compound  symmetry  case  method  remark  result
TlSnCl3 (thallium trichlorostannate)  R-3  In(Sn) center, sublattice concentration 1/6  RS-DDH  -  calculated gap between filled and empty levels 1.868 eV; net spin moment of the cell 1 μB; largest spin moment on one atom 0.449 μB
HfZrTiPd2Ni2As4  Pm  Sb substituting for As (8-fold site), 1 in 16  optB88-vdW  -  calculated gap between filled and empty levels 0.000 eV
Li2PbF6 (lithium hexafluoroplumbate(IV))  R3  -  HISS  -  calculated gap between filled and empty levels 6.462 eV
In1 Si1 Te3  P-31m  Au(In) center, sublattice concentration 1/6  DFT-LDA  -  calculated gap between filled and empty levels 0.000 eV
In4 N3 P1  Pm  S(P) center, sublattice concentration 1/4  HSE06 hybrid DFT  -  calculated gap between filled and empty levels 0.000 eV
In6N2PAs3  P1  Ge substituting for As (site 2 of 3), 1 in 6  SOGGA11  -  calculated gap between filled and empty levels 0.000 eV
Ag1 Hg2 In1 S4  Cm  Cu(Hg) center (site 1 of 2), sublattice concentration 1/8  HSE06 hybrid DFT  doubtful: a missing or small moment may come from starting with too little spin, or none  calculated gap between filled and empty levels 0.000 eV
InGaZnO4 (indium gallium zinc oxide)  R3m  Mn(Zn) center, sublattice concentration 1/4  GGA-PBEsol  -  calculated gap between filled and empty levels 0.000 eV
Pb2 S1 Se1  P4mm  -  DFT-LDA  doubtful  calculated gap between filled and empty levels 0.044 eV
Ag1 Cu3 In4 Te8  P1  Pb(Cu) center (site 1 of 3), sublattice concentration 1/6  BEEF-vdW  -  calculated gap between filled and empty levels 0.000 eV
pyrite-type SnN2  -  V(N)^× center, 24-site supercell  r2SCAN meta-GGA  -  calculated gap between filled and empty levels 0.000 eV
Cd3 Hg1 Mg2 Te6  P3m1  V(Mg)^× center (site 2 of 2), 36-site supercell  BEEF-vdW  -  calculated gap between filled and empty levels 0.000 eV
H8CdCuO4Cl4  P-1  S substituting for O (2-fold site), 1 in 8  HSE06 hybrid DFT  -  calculated gap between filled and empty levels 3.179 eV; net spin moment of the cell 2 μB; largest spin moment on one atom 0.716 μB
Al1 Ga6 N3 P4  R3m  V(N)^× center (site 2 of 3), 56-site supercell  PBEsol+D3(BJ)  -  calculated gap between filled and empty levels 0.000 eV
Ta2NbVN4  P-6m2  Fe substituting for V, 1 in 4  HSE06 hybrid DFT  doubtful: the cell isn't fully relaxed  calculated gap between filled and empty levels 0.000 eV; net spin moment of the cell 3 μB; largest spin moment on one atom 3.538 μB
As3 In6 P2 Sb1  P1  Se(P) center (site 1 of 2), sublattice concentration 1/4  DFT-LDA  -  calculated gap between filled and empty levels 0.000 eV
Cd1 Cu2 Se2 Si1 Te2  Fmm2  Ag(Cu) center, doped with 25% silver  DFT-LDA  -  calculated gap between filled and empty levels 0.151 eV
Al6 As5 Ga1 P2  R3m  Sn(Al) center (site 6 of 6), sublattice concentration 1/18  HSE06 hybrid DFT  -  calculated gap between filled and empty levels 0.000 eV
O6 Ru1 Y3  R-3  -  r²SCAN0  -  calculated gap between filled and empty levels 3.325 eV; largest spin moment on one atom 1.727 μB
Hf1 Mn2 O8 W1  Cmmm  N(O) center (next to 2 Mn and 1 W), sublattice concentration 1/16  r2SCAN meta-GGA  not the ground state  calculated gap between filled and empty levels 0.000 eV
O4 V1 Zn2  Imma  In(Zn) center (6-fold site), sublattice concentration 1/8  HSE12s  -  calculated gap between filled and empty levels 0.000 eV; net spin moment of the cell 5 μB; largest spin moment on one atom 1.071 μB
Ca2 Ge1 P2  Cmc2_1  P(Ge)^× center, 30-site supercell  GGA-PBEsol  -  calculated gap between filled and empty levels 0.000 eV
In3NP2  P3m1  neutral In vacancy (site 4 of 6), 36-atom cell  mBEEF  -  calculated gap between filled and empty levels 0.000 eV
Cs2NbSBr5  I4mm  neutral Br-on-S antisite, 36-atom cell  HSE06 hybrid DFT  -  calculated gap between filled and empty levels 1.377 eV; net spin moment of the cell 1 μB; largest spin moment on one atom 0.796 μB
Bi4As2Se3  P-3m1  Si substituting for As, 1 in 8  vdW-DF3-opt2  -  calculated gap between filled and empty levels 0.000 eV
Al1 As1 Ga5 Sb5  Pm  Sn(Ga) center (site 5 of 5), sublattice concentration 1/20  r2SCAN meta-GGA  -  calculated gap between filled and empty levels 0.000 eV
Al1 Ga2 Sb3  Pmm2  Sn(Ga) center (site 2 of 3), sublattice concentration 1/8  GGA-PBEsol  -  calculated gap between filled and empty levels 0.000 eV
As5 B3 Ga3 N1  P2  V(B)^× center (next to 4 As), 24-site supercell  DFT-LDA  -  calculated gap between filled and empty levels 0.000 eV
Ac1 La1 Rb2 S4  P2/m  As(S) center (next to 2 Ac, 1 La and 3 Rb), sublattice concentration 1/16  CAM-B3LYP  -  calculated gap between filled and empty levels 4.043 eV; net spin moment of the cell 1 μB; largest spin moment on one atom 0.354 μB
LiNbO3-type zinc metagermanate  -  Ag(Zn) center, sublattice concentration 1/14  r²SCAN0  -  calculated gap between filled and empty levels 2.355 eV; net spin moment of the cell 1 μB; largest spin moment on one atom 0.550 μB
SrP4  P21/c  neutral P vacancy (4-fold site), 30-atom cell  DSH  -  calculated gap between filled and empty levels 0.720 eV; net spin moment of the cell 1 μB; largest spin moment on one atom 0.265 μB
Ga5 In3 Se7 Te1  P3m1  V(In)^× center (site 2 of 3), 48-site supercell  PBEsol+D3(BJ)  -  calculated gap between filled and empty levels 0.000 eV